Calculated properties

We ran HSE06 on the nitrogen-manganese pair (Nᵢ–Mn_Ga) in gallium mononitride (charge -1, spin 2, about Cs symmetry, nucleus: Mn with 5 N at 1.92 to 2.12 Å, part of the defect and with the most spin) (remark: not checked against measurements) and found that its nuclear quadrupole coupling constant of ⁵⁵Mn is 27.9 MHz and its asymmetry parameter η is 0.24.